First-principles data

Calculations on Sc2Co3Ir3B4 (P6/mmm) (under +3.38% shear between [1-100] and [0001]) with mBEEF yield a theoretical band gap E_g of 0.00 eV. With r2SCAN, we obtain for MgPtNiIn (F-43m) (external pressure of 2 GPa) a density of electronic states g(E) within roughly 0.2 eV on either side of the Fermi level of 0.494 states/eV per atom and a mean Fermi velocity ⟨v_F⟩ of 6.904 10⁵ m/s. Calculations on TiAl3Cu12 (Fmm2) (-1% uniaxial strain parallel to [100]) with PBEsol yield a theoretical band gap E_g of 0.00 eV. With r2SCAN, we obtain for V2CrRh5 (Imm2) (remark: doubtful) a magnetic moment per atom of 0.35 μB/atom.